Calculated properties

According to HSE06 + SOC, B substituting for Si on the film side of the interface between Si and amorphous Ti0.50Si0.50 (sample 3, site 2, coordinated by 4 Ti and 4 Si) has a bulk-to-site segregation energy of -0.489 eV and a change in electron barrier height (ΔΦB,n) of 0.0307 eV.

At the r2SCAN (VASP, relaxed, datasets: semicore) level, S for Ge in the film (site 8, with 9 Ti as neighbours) at a contact of amorphous Ti0.62(Si,Ge)0.38 on Si0.5Ge0.5, sample 3 shows a bulk-to-site segregation energy of -2.88 eV, a change in electron barrier height (ΔΦB,n) of -0.0185 eV and a ΔV on dopant incorporation of -3.00 Å^3.